compound & symmetry & method & result \\
\hline
Sn3 Ti2 Zr3 & P6_3/mcm & DFT (r2SCAN) & average Bader charge of Zr 1.05 e; average Bader charge of Ti 0.99 e; average Bader charge of Sn -1.70 e \\
Au9 La1 Zn3 & C2/m & DFT (r2SCAN) & average Bader charge of La 1.78 e; average Bader charge of Au -0.39 e; average Bader charge of Zn 0.57 e \\
Ag1 Ti2 Zn1 & P4/mmm & DFT (r2SCAN) & average Bader charge of Ti 1.03 e; average Bader charge of Ag -0.99 e; average Bader charge of Zn -1.06 e \\
C12H18Cd3N12O2S4 & P-1 & r2SCAN+rVV10 & average Bader charge of Cd 1.22 e; average Bader charge of C 0.72 e; average Bader charge of O -1.24 e; average Bader charge of N -0.98 e; average Bader charge of H 0.15 e; average Bader charge of S -0.18 e \\
Ba1 In2 Sb2 & R-3m & r2SCAN+rVV10 & average Bader charge of Ba 1.29 e; average Bader charge of In 0.38 e; average Bader charge of Sb -1.03 e \\
Cu2 Ni1 S3 & Cc & DFT (r2SCAN) & average Bader charge of Cu 0.64 e; average Bader charge of Ni 0.70 e; average Bader charge of S -0.66 e \\
SrBe2MnF8 & C2/m & r2SCAN+U & average Bader charge of Sr 1.77 e; average Bader charge of Be 1.78 e; average Bader charge of Mn 1.68 e; average Bader charge of F -0.88 e \\
Ag3 Mn3 S8 Ti1 & R-3m & DFT (r2SCAN) & average Bader charge of Ag 0.55 e; average Bader charge of Mn 1.33 e; average Bader charge of Ti 1.89 e; average Bader charge of S -0.94 e \\
Y5RhIr4 & P4/mmm & DFT (r2SCAN) & average Bader charge of Y 1.68 e; average Bader charge of Rh -1.49 e; average Bader charge of Ir -1.73 e \\
CsAcSnS4 & P21/m & r2SCAN+rVV10 & average Bader charge of Cs 0.84 e; average Bader charge of Ac 2.11 e; average Bader charge of Sn 1.52 e; average Bader charge of S -1.12 e \\
monochlorogermane (GeH3Cl) & Cmc2_1 & r2SCAN+rVV10 & average Bader charge of Ge 1.47 e; average Bader charge of H -0.29 e; average Bader charge of Cl -0.61 e \\
Co1 Ga5 Sm1 & P4/mmm & DFT (r2SCAN) & average Bader charge of Sm 1.28 e; average Bader charge of Co -0.55 e; average Bader charge of Ga -0.15 e \\